Simulation summary

Compound, Symmetry, Case, Functional, a [Å], Cell length b [Å], c-axis lattice parameter [Å], Mass per unit volume [g/cm3], Mean nearest-neighbor separation [Å], Minimum first-shell distance around Al [Å]
Ag3Al5, "Amm2, no. 38", +2.25% uniaxial strain parallel to [001], DFT (PBEsol), 2.871, 7.925, 11.49, 5.822, 2.785, 2.770